Simulation summary

We ran r2SCAN+rVV10 on a Cl atom (in C3H7Cl2Si; bonded to Si, and to Hf of the surface; one of 2 alike) of the adsorbed product of the step O-H* + Si(nPr)Cl3 → O-Si(nPr)Cl2* + HCl on OH-terminated m-HfO₂(1̄11) (terminal OH: 2.3 nm⁻², bridging OH: 2.3 nm⁻²) (adsorbed at an areal density of 0.76/nm²) (remark: the product may have lower forms) and found that its bonded Cl–Si distance is 2.25 Å, its adsorbate–surface Cl–Hf bond length is 2.66 Å and its height above the topmost non-hydrogen atom of the adsorbate-free surface is 0.8 Å. We ran r2SCAN+rVV10 on a Cl atom (bonded to Si of the surface; one of 2 alike) of reacted HfCl4 (split into Cl2Hf (on N and Si) and 2 × Cl (on Si)) on pristine (101̄0) facet of β-phase Si₃N₄ (adsorbed at an areal density of 0.76/nm²) (remark: other products may be lower) and found that its adsorbate–surface Cl–Si bond length is 2.06 Å and its height above the topmost non-hydrogen atom of the adsorbate-free surface is 2.5 Å.